Computed values

1. bare (0001) face of ruthenium, reaction [C2H3O2]* + Ru(dmbd)(CO)3 → [C2H3O2]Ru(dmbd)(CO)2* + CO (Ru(dmbd)(CO)3 = tricarbonyl(2,3-dimethylbutadiene)ruthenium) at a full inhibitor layer of acetic acid (bound by AcOH → C2H3O2* + ½ H2; 7.6 per nm²), less one molecule per cell,, 1.57 nm² periodic slab, gas held at 10 Pa: transition-state theory on rev-vdW-DF2//r2SCAN+rVV10 (remark: not checked against measurements; from a constrained structure, not a true saddle; the true top may be higher; with estimated vibrations) log10 of the rate constant of the reaction from the adsorbed state in s⁻¹ (250 °C) -13.1
2. gaseous ZrHCl, name: chlorohydridozirconium: r2SCAN-D4//ωB97X-D3(BJ) (remark: the singlet is spin-contaminated, so the true gap is probably about twice this) electronic energy of the singlet relative to the triplet 0.16 eV
3. unimolecular decomposition TaF2(NH2)⁻ → F + TaF(NH2)⁻ in vacuum: ωB97M-V//ωB97X-D3(BJ) (remark: not checked against measurements; a ground state's spin is unsure) dissociation energy at 0 K 6.35 eV
4. interstitial H near the pseudomorphic Al0.25Ga0.75As/GaAs(001) interface, 5.6 Å into the Al0.25Ga0.75As from interface 1, bonded to 1 As + 1 Ga at charge +1, bonded to 1 Al at charge -1: HSE06 (remark: one site in one model; a metastable level; this method missed its lab check) vertical level above valence band of GaAs (charge +1 to 0) 1.42 eV, relaxation energy after the vertical transition (charge +1 to 0) 0.23 eV, vertical level above valence band of GaAs (charge 0 to +1) 0.83 eV, relaxation energy after the vertical transition (charge 0 to +1) 0.36 eV, mass-weighted displacement ΔQ between the charge states (+1/0) 2.7 amu^½ Å
5. bare (110) face of molybdenum, reaction benzotriazole → C6H5N3* (with its ring open), 1.12 nm² periodic slab, gas held at 10 Pa: transition-state theory on optB88-vdW//r2SCAN+rVV10 (remark: r2SCAN+rVV10 missed its lab check on sticking probabilities) log10 of the net rate per site in s⁻¹, ignoring competing reactions (150 °C) 4.4, log10 of the net rate per site in s⁻¹, ignoring competing reactions (250 °C) 4.3, log10 of the net rate per site in s⁻¹, ignoring competing reactions (350 °C) 4.3, log10 of the net rate per site in s⁻¹, ignoring competing reactions (450 °C) 4.3
6. ferroelectric LiTaO3 (space group R3c), Sb on Ta's site, with the pure elements as reservoirs: r2SCAN with HSE06 band edges (remark: not checked against measurements) formation energy with Fermi level in mid gap 5.56 eV, most stable charge with Fermi level in mid gap 0.00 e
7. Zn-Nb co-doped wurtzite GaN with 16.7% Zn and 8.33% Nb on the cation sites, zero external stress, random alloy modelled by one Ga36Zn8Nb4N48 SQS, no domain walls: PBEsol (remark: not checked against measurements) piezoelectric constant e33 0.89 C/m², piezoelectric constant e31 -0.36 C/m², piezoelectric constant e15 -0.23 C/m², piezoelectric constant e31,f of a clamped film -0.64 C/m²
8. beta-Ga2O3, Ag on the Ga site (Ag_{Ga}), on Ga bonded to 6 O at 2.00 Å on average, magnetization 0 μB per cell at charge +2 and 1 μB per cell at charge +1: HISS (remark: a lower electronic state was found; such values missed their lab check) relaxation energy (charge +2, from the geometry of charge +1) 1.12 eV, Huang Rhys factor (charge +2, from the geometry of charge +1) 22, effective phonon energy (charge +2, along the +2/+1 configuration coordinate) 44 meV, relaxation energy (charge +1, from the geometry of charge +2) 1.13 eV, Huang Rhys factor (charge +1, from the geometry of charge +2) 28, effective phonon energy (charge +1, along the +2/+1 configuration coordinate) 34 meV
9. amorphous multicomponent oxide with In, Ga and Zn cations in a mole ratio of 3:1:2, Zn atom (bonded to 4 O; 3.63 Å from the defect) at interstitial H (charge +1; as a hydroxyl; nearest metals Zn at 2.4 Å, In at 2.5 Å, Ga at 2.6 Å, Ga at 2.9 Å and In at 2.9 Å): r2SCAN (remark: such values missed their lab check; a learned potential made the glass; includes a lasting rearrangement of the glass) quadrupole coupling C_Q of ⁶⁷Zn 17.7 MHz, field-gradient asymmetry η 0.32
10. substitutional Ge_(1−x)Te_x (Fd-3m, x = 3.12%, [Te] = 1.4×10²¹ cm⁻³), periodic dopants in charge state q = 0, undoped lattice parameters from r2SCAN, w/o SOC, CB edge taken as Ec(L): r2SCAN (remark: not checked against measurements) energy of the conduction valley at Γ relative to the band edge (undoped host) -0.062 eV, change on doping in the energy of the conduction valley at Γ relative to the band edge -0.010 eV, energy of the conduction valley at 0.81 of the way from Γ to X relative to the band edge (undoped host) 0.346 eV, change on doping in the energy of the conduction valley at 0.81 of the way from Γ to X relative to the band edge -0.109 eV
11. rupture of the Si–N linkage of Si(NH2)3-NHSiH3, a molecular model of silicon nitride, by HF together with acetic acid in aqueous medium, 3 additional explicit water molecules, 1 M preassociated etchant, alternative associative pathway, not the lowest path found: PBE0-D3(BJ)/SMD//B3LYP-D4 (remark: this method missed its lab check; ωB97M-V's Si-N barriers are far below those from measured etch rates) Gibbs energy barrier at 25 °C (largest rise from the reactants or any minimum reached first) 52.7 kJ/mol
12. the hcp Ru(0001) / 15 atomic planes of N-terminated rock-salt TiN(111) / hcp Ru(0001) junction, listed from the bottom up, matched at 9:7:9 surface cells, strained by up to 1.6%, each crystal's close-packed rows turned from the last one's by 19° then 19°: PBEsol (remark: the same calculation in r2SCAN missed its lab check; an idealized interface) work of adhesion (between the TiN and the upper Ru) 3.19 J/m²